Simulation summary

Ga2 Ir1 Sr2 [C2/m]; PET-OMat-S (machine-learned potential); lowest optical phonon at the zone centre (negative if imaginary): 48.11 cm⁻¹
Ga5 Rh6 Sc1 [Cmmm]; GGA-PBEsol; lowest optical phonon at the zone centre (negative if imaginary): 98.26 cm⁻¹
Hf1 Pd2 Pt1 [Cmcm]; GGA-PBEsol; lowest optical phonon at the zone centre (negative if imaginary): 90.06 cm⁻¹
Bi4 Sb2 Se1 Te8 [Cm]; SevenNet-0+D3(BJ) (machine-learned potential); lowest optical phonon at the zone centre (negative if imaginary): 26.25 cm⁻¹
Fe3 Pt1 [I4/mmm]; MEAM (force field); lowest optical phonon at the zone centre (negative if imaginary): 94.97 cm⁻¹
Ba2 Cd1 P2 [Cmc21]; GGA-PBEsol; lowest optical phonon at the zone centre (negative if imaginary): 60.45 cm⁻¹
C1 Ta1 Ti1 [P3m1]; PET-OMat-S (machine-learned potential); lowest optical phonon at the zone centre (negative if imaginary): 189.8 cm⁻¹
Nb1 Ni4 [Imma]; MACE-MPA-0 (machine-learned potential); lowest optical phonon at the zone centre (negative if imaginary): 81.68 cm⁻¹
Pt2 S10 Sn3 [C2/m]; SevenNet-0+D3(BJ) (machine-learned potential); lowest optical phonon at the zone centre (negative if imaginary): 27.44 cm⁻¹
Ni5 Pd1 Pt4 [P4/mmm]; MACE-MPA-0 (machine-learned potential); lowest optical phonon at the zone centre (negative if imaginary): 46.92 cm⁻¹
RuFeIr3 [C2/m]; GGA-PBEsol; lowest optical phonon at the zone centre (negative if imaginary): 76.72 cm⁻¹
In2 La3 Zn1 [P-3m1]; MACE-MPA-0 (machine-learned potential); lowest optical phonon at the zone centre (negative if imaginary): 34.78 cm⁻¹
Cl6 Cr1 Cs1 V1 [P312]; GGA-PBEsol; lowest optical phonon at the zone centre (negative if imaginary): 44.16 cm⁻¹
C1 O2 Zr6 [P-31m]; GGA-PBEsol; lowest optical phonon at the zone centre (negative if imaginary): 108.7 cm⁻¹
Mg1 Pb3 S4 [R-3m]; PET-OMAD-S (machine-learned potential); lowest optical phonon at the zone centre (negative if imaginary): 39.24 cm⁻¹
SrFeRhAs2 [I-4m2]; GGA-PBEsol; lowest optical phonon at the zone centre (negative if imaginary): 105.6 cm⁻¹
SrAg2GeS4 [Pmn21]; GGA-PBEsol; lowest optical phonon at the zone centre (negative if imaginary): 22.14 cm⁻¹
Ag1 As1 O4 Zn1 [I-4]; GGA-PBEsol; lowest optical phonon at the zone centre (negative if imaginary): 45.01 cm⁻¹
Ni5In [Cmmm]; r²SCAN (remark: doubtful); lowest optical phonon at the zone centre (negative if imaginary): 130.9 cm⁻¹
Ag1 Ni1 Sc2 [P4/mmm]; PET-OMat-S (machine-learned potential); lowest optical phonon at the zone centre (negative if imaginary): 97.89 cm⁻¹
Ca2 Cu3 Ga1 [P63/mmc]; GGA-PBEsol; lowest optical phonon at the zone centre (negative if imaginary): 86.38 cm⁻¹
Co2 Ir1 [C2/m]; SevenNet-l3i5 (machine-learned potential); lowest optical phonon at the zone centre (negative if imaginary): 75.10 cm⁻¹
Al1 Pd5 Zn2 [I4/mmm]; GGA-PBEsol; lowest optical phonon at the zone centre (negative if imaginary): 108.2 cm⁻¹
Bi2 S1 Sc2 Sr2 [I4/mmm]; GGA-PBEsol; lowest optical phonon at the zone centre (negative if imaginary): 50.08 cm⁻¹